Calculated properties

* alpha-NbO2, P on the O site, on the 16f site with 3 Nb neighbours at a mean 2.04 Å: r2SCAN closest phosphorus–niobium distance, charge state +1 2.30 angstrom, off-center displacement of P (charge state +1) 0.73 angstrom, closest phosphorus–niobium distance, charge state 0 2.35 angstrom, off-center displacement of P (charge state 0) 0.91 angstrom, closest phosphorus–niobium distance, charge state -1 2.24 angstrom, off-center displacement of P (charge state -1) 0.11 angstrom